compound; symmetry; theory; result
monoclinic C8H5NO5; P2_1/c; r²SCAN+rVV10; average volume per atom 9.6 Å³/atom
cubic Br3Cl4Pu3; I-43d; r²SCAN+U; formation energy from the elements -2.25 eV/atom
rhombohedral Eu6IO12; R-3; DFT (r2SCAN); average volume per atom 14.7 Å³/atom
monoclinic Cu2InPt8; C2/m; DFT (r2SCAN); "ratio of absorption cross-section to particle volume for a small sphere suspended in water at wavelengths of 400 to 700 nm 13 μm²/μm³; ratio of absorption cross-section to particle volume for a small sphere suspended in water at wavelengths of 700 to 1350 nm 2.9 μm²/μm³"
hexagonal Ba6PtSb2; P-62m; r²SCAN+rVV10; "magnetization 0.032 T; spin polarization of the density of states at the Fermi level 2 %"
tetragonal AlCu2Zn; P4/mmm; DFT (r2SCAN); "450 nm reflectance 64 %; 550 nm reflectance 61 %; 633 nm reflectance 56 %; 650 nm reflectance 55 %"
orthorhombic La3OSn; Imm2; r²SCAN+rVV10; bulk modulus −V(∂P/∂V) 54.6 GPa
triclinic C13H17NO4; P-1; r²SCAN+rVV10; "minimum H–N interatomic distance 1.02 Å; minimum C–H interatomic distance 1.08 Å; minimum C–O interatomic distance 1.22 Å; smallest carbon–carbon separation d_min 1.39 Å"